Computed values

[r²SCAN] Nb2SrO6 (Pnma), (010) slab: surface energy γ = 0.87 J/m2
[r²SCAN] Pt7LuSr2P3 (I-4m2), (116) slab: surface energy γ = 1.07 J/m2
[r²SCAN+rVV10] ZnHg2MgSe4 (I-4), (102) slab: surface energy γ = 0.44 J/m2
[r²SCAN+rVV10] Sn4AuRb3 (Pmmn), (010) slab: surface energy γ = 0.30 J/m2
[r²SCAN] NbTi2O6 (P-31m), (2-1-11) slab: surface energy γ = 0.96 J/m2
[r²SCAN] GdLiTe2 (R-3m), (10-14) slab: surface energy γ = 0.34 J/m2
[r²SCAN] Al2Ag3Na (P6/mmm), (11-21) slab: surface energy γ = 0.91 J/m2
[r²SCAN] monoclinic AgO, (11-1) slab: surface energy γ = 0.87 J/m2